First-principles data

With r2SCAN, we obtain for the orthorhombic In2Mo3O12 (100) surface a non-dissociative H2 adsorption energy with the r2SCAN functional of -0.17 eV.

With r2SCAN, we obtain for the perovskite CaIrO3 (010) surface a non-dissociative H2 adsorption energy with the r2SCAN functional of -0.65 eV.

With r2SCAN, we obtain for the ScSnO2 (01-18) surface [No. 166] a non-dissociative H2 adsorption energy with the r2SCAN functional of -0.11 eV.

Calculations on the HfZrP (100) surface [No. 58] with r2SCAN yield a non-dissociative H2 adsorption energy with the r2SCAN functional of -0.26 eV.

Calculations on the (111) surface of CeIn3 [Pm-3m] with r2SCAN yield a non-dissociative H2 adsorption energy with the r2SCAN functional of -0.44 eV.

Calculations on the Zr4Al2S (31-1) surface [No. 12] with r2SCAN yield a non-dissociative H2 adsorption energy with the r2SCAN functional of -0.33 eV.

With r2SCAN, we obtain for the PaSnSb (001) surface [No. 139] a non-dissociative H2 adsorption energy with the r2SCAN functional of -0.15 eV.

With r2SCAN, we obtain for the Ag3SbSe3 (11-20) surface [No. 161] a non-dissociative H2 adsorption energy with the r2SCAN functional of -0.08 eV.

Calculations on the Sc4GeN3 (21-30) surface [No. 194] with r2SCAN yield a non-dissociative H2 adsorption energy with the r2SCAN functional of -0.24 eV.

Calculations on the n = 2 Ruddlesden–Popper Sr3Ti2O7 (001) surface with r2SCAN yield a non-dissociative H2 adsorption energy with the r2SCAN functional of -0.08 eV.

With r2SCAN, we obtain for the Ca2AuGa5 (010) surface [No. 38] a non-dissociative H2 adsorption energy with the r2SCAN functional of -0.06 eV.

Calculations on the (213) surface of Nb5GaSi2 [I4/mcm] with r2SCAN yield a non-dissociative H2 adsorption energy with the r2SCAN functional of -0.68 eV.

With r2SCAN, we obtain for the BaZnAsF (102) surface [No. 129] a non-dissociative H2 adsorption energy with the r2SCAN functional of -0.09 eV.

Calculations on the (10-1) surface of Y6Te5S [C2/m] with r2SCAN yield a non-dissociative H2 adsorption energy with the r2SCAN functional of -0.17 eV.

With r2SCAN, we obtain for the ScMoGe (11-21) surface [No. 189] a non-dissociative H2 adsorption energy with the r2SCAN functional of -0.48 eV.

Calculations on the (001) surface of AgCr5S8 [P21/m] with r2SCAN yield a non-dissociative H2 adsorption energy with the r2SCAN functional of -0.29 eV.

With r2SCAN, we obtain for the Sc2TaCo5B2 (201) surface [No. 127] a non-dissociative H2 adsorption energy with the r2SCAN functional of -0.13 eV.

Calculations on the Sc5AsS4 (010) surface [No. 71] with r2SCAN yield a non-dissociative H2 adsorption energy with the r2SCAN functional of -0.15 eV.

With r2SCAN, we obtain for the Zn4BeS5 (210) surface [No. 82] a non-dissociative H2 adsorption energy with the r2SCAN functional of -0.07 eV.

Calculations on the Sc6CN2 (100) surface [No. 12] with r2SCAN yield a non-dissociative H2 adsorption energy with the r2SCAN functional of -0.10 eV.

Calculations on the (110) surface of chalcopyrite BeSiAs2 [I-42d] with r2SCAN yield a non-dissociative H2 adsorption energy with the r2SCAN functional of -0.06 eV.

Calculations on the Mg2ZnTe3 (010) surface [No. 9] with r2SCAN yield a non-dissociative H2 adsorption energy with the r2SCAN functional of -0.10 eV.

With r2SCAN, we obtain for the SrGeTeO6 (11-22) surface [No. 149] a non-dissociative H2 adsorption energy with the r2SCAN functional of -0.11 eV.

With r2SCAN, we obtain for the Hf4CN (101) surface [No. 109] a non-dissociative H2 adsorption energy with the r2SCAN functional of -0.32 eV.

With r2SCAN, we obtain for the Ba2RuO3 (001) surface [No. 71] a non-dissociative H2 adsorption energy with the r2SCAN functional of -0.14 eV.

With r2SCAN, we obtain for the SrZn2As2 (10-11) surface [No. 164] a non-dissociative H2 adsorption energy with the r2SCAN functional of -0.08 eV.

Calculations on the Pr2ZnBi4 (001) surface [No. 115] with r2SCAN yield a non-dissociative H2 adsorption energy with the r2SCAN functional of -0.10 eV.

Calculations on the Er4S3 (01-18) surface [No. 166] with r2SCAN yield a non-dissociative H2 adsorption energy with the r2SCAN functional of -0.15 eV.

With r2SCAN, we obtain for the ZrTi4C5 (001) surface [No. 87] a non-dissociative H2 adsorption energy with the r2SCAN functional of -0.14 eV.

With r2SCAN, we obtain for the (110) surface of NaAlTe2 [I-42d] a non-dissociative H2 adsorption energy with the r2SCAN functional of -0.07 eV.

With r2SCAN, we obtain for the Mg3SeS2 (010) surface [No. 9] a non-dissociative H2 adsorption energy with the r2SCAN functional of -0.14 eV.

With r2SCAN, we obtain for the (100) surface of CdFeO3 [Pnma] a non-dissociative H2 adsorption energy with the r2SCAN functional of -0.11 eV.